Compound	Method	Computed band gap [eV]	expt.
β-LiGaO2	HSE06@PBE	5.01	band gap = 5.6 eV (orthorhombic)